Simulation summary

Formula & Space group & Method & Computed E_g^SOC [eV] \\
\hline
SrMg2Au2Zn2 & R-3m & DFT-r2SCAN & 0.00 \\